crystal, space group, system, theory, net moment [μB/atom]
MnFe₂Co₄Ni₅, Pmm2, (001) in-plane biaxial strain of -0.8%, PBE, 1.47